First-principles data

A surface Ga atom (bonded to 2 O and 2 F, and to Cl of the adsorbate; 1.2 Å below the adsorbate-free surface's top heavy atom; one of 2 alike) beside reacted SiMe3Cl (split into C3H9Si (on F) and Cl (on Ga)) on fluorinated β-Ga2O3(010) with 2.9 terminal and 8.7 bridging F per nm² (0.73 nm⁻² coverage) was studied in r2SCAN+rVV10 (remark: the surface is metastable, as it has a lower form; other products may be lower), where its shortest Ga–O bond length equals 1.84 Å, its max. Ga-O bond distance equals 1.85 Å, its shortest Ga–F bond length equals 1.96 Å, its max. Ga-F bond distance equals 1.97 Å and its interatomic distance of the Ga-Cl bond (substrate to adsorbate) equals 2.36 Å.